- CoPtGeSi [Pmn21]: PBEsol enthalpy of formation -0.54 eV/atom
- TiHf2GeO8 [C222]: evGW0@PBEsol calculated bandgap energy 5.60 eV
- MgZn4S4Te [R3m]: AM05 (remark: doubtful: it includes the strain energy of another functional's geometry) enthalpy of formation -0.72 eV/atom
- La6GaFeO2 [Fm-3m]: SevenNet-l3i5 (machine-learned potential) (remark: not the ground state) bulk modulus B0 58 GPa
- Sc3S4 [I4/mmm], (100) biaxial strain, ε = -1.6%: r2SCAN calculated bandgap energy 0.00 eV
- ordered BeZn0.75Cd0.25Se2 [P1]: PBEsol average electron effective mass 0.16 m_e
- FeCoO3 [R3c]: r2SCAN (remark: doubtful) cell volume per atom 9.5 Å³ per atom
- Al4In2N3As3 [P3m1]: PBEsol density of states N(E) averaged over approximately EF ± 0.4 eV 0.117 states/eV per atom, G_VRH 33.27 GPa, isotropic Young's modulus in the Voigt–Reuss–Hill (VRH) scheme 89.15 GPa, single-crystal elastic constant C11 131.7 GPa, single-crystal elastic constant C12 64.88 GPa, single-crystal elastic constant C13 66.47 GPa